diamond cubic Si (space group Fd-3m), Al(Si)–Zn(Si) center, charge 0, spin 1/2, about Cs symmetry, nucleus: Si with 4 Si at 2.35 to 2.36 Å, 3.8 Å from the atom with the most spin, mean of 2 alike; PBEsol on HSE06 geometries (remark: the cell is far too small for this state); ∫(ρ↑ − ρ↓) dV over the atom's Voronoi cell 0.019 electrons